Fe3As in Pm-3n; revTPSS; ΔEf: -0.1 eV per atom
Cs2SnBrCl3I2 in Aem2; PET-OMat-S (machine-learned potential); ΔEf: -1.4 eV per atom
NbMo7 in P4/mmm; MACE-MPA-0 (machine-learned potential); ΔEf: 0.0 eV per atom
NbCo4Ru5 in P4/mmm; PBEsol; ΔEf: 0.2 eV per atom
In4NP2Sb in P3m1, P3m1 order with 30% unlike pairs; r²SCAN; ΔEf: -0.1 eV per atom
Pb3Zn3S4Te2 in P3m1; WC; ΔEf: -0.4 eV per atom
FeAu9Zn2 in P4/mmm; PBEsol; ΔEf: 0.0 eV per atom
C6H18Si2Se in C2/c; r2SCAN+rVV10; ΔEf: -0.3 eV per atom
ZrRhAl in P-62m; OFR2; ΔEf: -0.9 eV per atom
SrCa3O12 in C2; PBEsol; ΔEf: -1.5 eV per atom
SnSi7 in R-3m; vdW-DF2 (remark: doubtful: it includes the strain energy of another functional's geometry); ΔEf: 0.1 eV per atom
Na6PNbS8 in P-4m2; PBEsol; ΔEf: -1.0 eV per atom
NiWSb2 in P63/mmc; PET-OMat-S (machine-learned potential); ΔEf: 0.2 eV per atom
In6TeSe2S3 in P3m1; SCAN+rVV10 (remark: doubtful: it includes the strain energy of another functional's geometry); ΔEf: -0.6 eV per atom
MnFe2Co4Pt2 in P3m1; PET-OMat-S (machine-learned potential); ΔEf: 0.0 eV per atom
AuCuO2 in R-3m; RPA@r2SCAN (remark: doubtful: it includes the strain energy of another functional's geometry); ΔEf: 0.1 eV per atom
Ga3AlSb4 in Cm; r²SCAN; ΔEf: -0.2 eV per atom
Mg5Cu3 in Cmmm; MACE-MPA-0 (machine-learned potential); ΔEf: 0.0 eV per atom
W3Ir2Ni in P4/mmm; LDA; ΔEf: -0.2 eV per atom
Zn6Sn in R-3m; MS0 (remark: doubtful: it includes the strain energy of another functional's geometry); ΔEf: 0.1 eV per atom
Ti4WIn3 in P4/mmm; MS-B86bl (remark: doubtful: it includes the strain energy of another functional's geometry); ΔEf: -0.2 eV per atom
Pb3Sc2Cr2As2O5 in I4/mmm; SOGGA (remark: doubtful: it includes the strain energy of another functional's geometry); ΔEf: -1.5 eV per atom
YSb2 in P4/nmm; HSE06 (remark: doubtful: it includes the strain energy of another functional's geometry); ΔEf: -0.8 eV per atom
Fe3PtPd2Ni2 in Amm2; PET-OMat-S (machine-learned potential); ΔEf: -0.1 eV per atom
Li2GeBr4 in I4/mmm; rev-vdW-DF2; ΔEf: -1.1 eV per atom
NaAg3HfTe4 in P-43m; AM05; ΔEf: -0.5 eV per atom
Au6SnBi in Pmm2; PBEsol; ΔEf: 0.0 eV per atom
Zr3PdNi3Bi4 in Pm; SOGGA; ΔEf: -0.4 eV per atom
ScHfZr2N4 in P2/m; LDA (remark: doubtful: it includes the strain energy of another functional's geometry); ΔEf: -2.3 eV per atom
Al3S4 in C2/m; rVV10; ΔEf: -1.0 eV per atom
Sn9C7 in P3m1; TM (remark: doubtful: it includes the strain energy of another functional's geometry); ΔEf: 0.9 eV per atom
NbW3Co8 in P-4m2; HSE06 (remark: doubtful: it includes the strain energy of another functional's geometry); ΔEf: 0.1 eV per atom